Computed values

Formula  Symmetry  Case  Method  Remark  Polycrystalline longitudinal sound velocity [km/s]  Isotropic aggregate VS [km/s]  Debye temperature from elastic wave velocities [K]
IrNTi3  #221  -  PET-OMat-S (machine-learned potential)  -  5.700  2.599  365.0
GdSiZn  #187  -  r2SCAN  -  5.126  3.165  382.7
Co6FePd  #65  -  r2SCAN  -  5.607  2.732  404.1
P2Si  #205  at the lattice parameters of GeP2  SevenNet-0 (machine-learned potential)  -  5.923  3.404  428.7
AgAu3Cr2Ni2  #69  at the lattice parameters of Cr2Pd2AgAu3  r2SCAN  -  3.393  1.687  222.9
Cu3GaTi2  #65  -  PBEsol  -  5.114  2.348  329.8
AgMgPdZr  #216  -  PET-OMat-S (machine-learned potential)  -  4.263  1.843  234.5
N2NaV  #227  -  PET-MAD-S 1.6 (machine-learned potential)  -  7.249  2.465  324.2
CFeIrMgRu  #47  -  PBEsol  not the ground state  6.006  3.410  488.8
LiVPtZn  F-43m  -  LDA  -  5.104  2.689  383.2
Pd6Mg2B  Fm-3m  -  MACE-MPA-0 (machine-learned potential)  -  4.742  2.383  322.7
LiNbRhGa  F-43m  -  MACE-MPA-0 (machine-learned potential)  -  6.126  3.355  457.2
FeMn2Si2  #71  -  PBEsol  -  6.666  3.618  526.8
Cd5MnPt6  #71  -  r2SCAN  -  3.976  1.940  253.9
CoIrSr  #74  -  r2SCAN  -  3.849  1.880  237.3
CdPd3  #221  at the lattice parameters of Pd3In  PET-MAD-S 1.6 (machine-learned potential)  -  3.994  1.722  230.0